Computed values

[HISS] an O vacancy with added Cl near the interface of amorphous HfO2 on monolayer WSe2, 2.0 Å into the amorphous HfO2 from interface 1 (remark: one site in one model; shallow levels aren't counted): energetically favored charge state across the whole bandgap of monolayer (ML) WSe2 = 1 e